First-principles data

ordered In0.8Al0.2As [R3m], (11-20) slab, 6.5 Å thick by RPBE => EA 4.22 eV
ordered SnS0.5Se0.5 [P21/m], sheet, 2L by PBE0@PBE => EA 3.16 eV
Nb2O5 (niobium oxide) [P21/m], sheet, 1L by PBE+D2 => EA 6.32 eV [measured: Nb2O5 (phase not stated): electron affinity 4.33 eV]
ordered Sn0.5Si0.5O2 [P-421m], (100) slab, 6.8 Å thick by HSE06@PBE => EA 5.35 eV
Cu2WP2Cl2, neutral Cl vacancy in a sheet, 28-atom cell by PBEsol0 (remark: doubtful) => EA 4.09 eV
ordered SnSe0.5S1.5 [P-3m1], sheet, 3L by r2SCAN+D3(BJ) => EA 5.21 eV
SnGeN2 [Ima2], (010) surface, 3.8 Å film by HSE06@PBE => EA 3.60 eV
rock-salt PbSe [Fm-3m], (110) slab, 4.4 Å thick by DFT (PBE) => EA 3.26 eV [measured: PbSe (Fm-3m): electron affinity 4.2 eV]